PBEsol predicts that the (10-10) surface of Zr3Ru2NiGa3 (P-62m, no. 189) (12.3 Å thin film) has a mean density of states in a window of roughly ±0.2 eV centred on EF of 0.697 states/eV per atom.
PET-OMat-S (machine-learned potential) predicts that a neutral Au vacancy in Li2AuGe (F-43m) (32-atom cell, from the pure elements) has an E_form of 1.63 eV.
vdW-DF3-opt2 predicts that Sr2CaV2O8 (Cm) (remark: doubtful) has a directionally averaged hole effective mass (harmonic mean) of 2.535 m₀.
HSE06 predicts that the (110) surface of Cu2HgSiS2Se2 (Fmm2, no. 42) (8.3 Å thin film) has an electron affinity χ of 5.53 eV.
PET-MAD-S 1.6+D3(BJ) (machine-learned potential) predicts that Mg4TeS3 (Amm2) has a volume of 25.7 A^3/atom.
SOGGA predicts that BaMoWO6 (P312, no. 149) has a volume of 15.1 A^3/atom.
PBEsol gives the (11-20) surface of BaIrNiZn (R3m, no. 160) (8.5 Å thin film) an E_vac − EF of 3.44 eV.
r2SCAN gives Zn substituting for B in Al2BAs3 (I-4m2) (1 in 5) a substitutional energy of -1.44 eV.